| formula | system | method | remark | result |
|---|---|---|---|---|
| (2×1)-reconstructed Si(100) with each dimer capped by one OH and one H (OH groups all on the same side of the row) | full inhibitor layer of butanethiol (bound by BuSH + OH* → C4H9S* + H2O), grafting density 3.4 molecules/nm², 1.18 nm² simulation cell | ωB97M-V//r2SCAN+rVV10 | r2SCAN+rVV10 missed its lab check on layers' densities and losses; this layer may not form | mean reaction energy, ΔE_rxn, per molecule -0.23 eV; reaction energy of putting back the most weakly held molecule -0.21 eV |
| a-In–Ga–Zn–O with cation ratio In:Ga:Zn = 1:3:6 | In atom (neighbours O at 2.17, 2.17, 2.19, 2.21, 2.21 and 2.25 Å; nearest metal Zn at 2.96 Å; 7.25 Å from the defect) at an O vacancy (charge +1; the missing O was bonded to 2 Ga and 1 Zn; nearest metals Ga at 1.8 Å, Zn at 2.2 Å, Ga at 2.3 Å, Zn at 3.1 Å and Ga at 3.1 Å) | r2SCAN | not checked against measurements; a learned potential made the glass; it may ionize in a larger cell; this method's Ga and In couplings were 30 to 70% too small in two measured radicals; the isotropic part lacks core polarization; this form is never the stable one in HSE06 | Fermi contact term for ¹¹⁵In 39.4 MHz; principal ¹¹⁵In hyperfine coupling constant of least magnitude 39.4 MHz; middle eigenvalue of the In-115 hyperfine matrix (ordered by magnitude) 39.5 MHz; largest-magnitude eigenvalue of the In-115 hyperfine matrix 39.5 MHz |
| reduced-density amorphous InGaZnO4 (ρ = 5.53 g cm⁻³) | O atom (neighbours Ga at 1.81 Å (which has 4 O), Ga at 1.83 Å (4 O), In at 2.26 Å (3 O); 2.77 Å from the defect) at an O vacancy holding one H (charge -1; as H on metal; the missing O was bonded to 4 In; nearest metals In at 1.9 Å, In at 2.0 Å, In at 2.5 Å, In at 2.7 Å and Ga at 3.6 Å) | LAK ΔSCF on r2SCAN geometries | not checked against measurements; a learned potential made the glass; metals trap two of the electrons, and in HSE06 such forms are almost never as stable as charge +1; includes a lasting rearrangement of the glass; without the cell's charged background, about 0.2 eV higher per unit of positive charge | XPS chemical shift ΔE_b of the O 1s level relative to its mean in the defect-free film 0.14 eV |
| amorphous SiO2 surface at a coverage of 4.1 OH per nm² | B atom (in BCl2; bonded to 2 Cl, and to O of the surface) of the adsorbed product of the step O-H* + BCl3 → O-BCl2* + HCl, coverage = 0.69/nm2 | r2SCAN+rVV10 | one small patch, and a learned potential made the glass; the surface is metastable, as it has a lower form; the product may have lower forms | min. B-Cl bond distance 1.74 Å; d_max(B–Cl) 1.78 Å; r(B_ads–O_surf) 1.33 Å; vertical distance above the highest heavy atom of the adsorbate-free surface 0.2 Å |
| layered hexagonal (held flat) Al0.67Sc0.33N with Ge on 12.5% of the cation sites and compensating vacancies on 4.17% of the cation sites | stress-free, one quasi-random Al24Sc16Ge6N48 cell | PBEsol | not checked against measurements | cell parameter a 3.444 Å; unit-cell edge c 4.299 Å |
| Si–O bond cleavage in the titanium silicate cluster model Si(OH)3–OTi(OH)3 by F⁻ in aqueous solution | explicit solvation by 3 further H2O, 1 mol dm⁻³ etchant, by an associative mechanism | LC-ωPBE-D3(BJ)/SMD//B3LYP-D4 | this method missed its lab check; the change with temperature is unreliable; the metal has fewer neighbors than in many solids, so may react far more easily than its film; the metal may hold too few waters; forms with a further bridge, which can be much lower, were left out | base-10 logarithm of the per-bond Eyring rate in s⁻¹ at 80 °C and an etchant concentration of 1 mol L⁻¹ 3.6 |
| F adatom on Mo(321) precovered with 10.8 F atoms per nm² | A = 1.11 nm² | rev-vdW-DF2 | - | Bader net charge Q_ads -0.65 e; work function change upon adsorption, ΔΦ 0.23 eV; highest-frequency harmonic mode of the adsorbate 432 cm⁻¹ |
| SnH(OH)2⁻ formation through loss of neutral OH in DEA to gaseous SnH(OH)3 | - | ωB97M-V//ωB97X-D3(BJ) | not checked against measurements | thermochemical threshold at 0 K 1.51 eV |
| oxygen interstitial defect in a-In-Zn-O, In/Zn = 5/1 | - | HSE06 (relaxed in HSE06) | a learned potential made the glass; not checked against measurements, and a related check on crystals missed | transition energy E(0/-2), standard deviation over sites 0.16 eV; transition energy E(0/-1), standard deviation over sites 0.33 eV; transition energy E(-1/-2), standard deviation over sites 0.27 eV; standard deviation of ε(0/-2) − E_VBM across sites 0.22 eV; standard deviation of ε(0/-1) − E_VBM across sites 0.38 eV; standard deviation of ε(-1/-2) − E_VBM across sites 0.28 eV |
| breaking of the Si–O bond in the SiO2 model compound Si(OH)F2-OSiH3 by HF combined with HCl under aqueous conditions | 3 additional explicit water molecules, 1 M preassociated etchant, associative pathway | ωB97M-V/SMD//B3LYP-D4 | this method missed its lab check | gas-phase electronic component of the free-energy barrier at 25 °C -52.4 kJ/mol; continuum solvation term of the activation Gibbs energy ΔG‡ at 25 °C 27.1 kJ/mol; ΔZPVE term in ΔG‡ (25 °C) 14.7 kJ/mol; ΔH‡_thermal (25 °C, excl. ZPE) -1.5 kJ/mol; entropic contribution (−TΔS‡) to the Gibbs free energy of activation at 25 °C 57.4 kJ/mol |
| tetragonal zirconia | interstitial boron (B_i) | r2SCAN with HSE06 band edges | a lower state may be missing | 0–0 transition energy for hole capture starting from charge state -1 4.47 eV; lattice relaxation energy for hole capture by the -1 charge state 0.85 eV; average vibrational quantum for hole capture by a center of charge -1 66 meV; Huang–Rhys factor (lower bound) for hole capture in the -1 charge state 13.0; classical barrier for nonradiative hole capture in charge state -1 3.84 eV; PL band width W(300 K) for hole capture by the -1 state 0.60 eV |
| a-In–Ga–Zn–O with cation ratio In:Ga:Zn = 4:2:3 | In atom (bonded to 5 O at 2.05 to 2.19 Å), quenched, defect-free, sample ID 6 | r2SCAN | such values missed their lab check, which had only other elements; a learned potential made the glass | QCC C_Q for In-115 231 MHz; asymmetry parameter η of the electric field gradient tensor 0.32 |